Computed values

Compound	Functional	Au-L bond length (L bound through C) [Å]	Au-L bond length (L bound through N) [Å]	Intrinsic atomic orbital (IAO) charge of the central Au atom [e]	net Bader charge on the Au center [e]
gaseous AuMe(NH3)	PBE0-D3(BJ)	2.012	2.151	0.22	0.04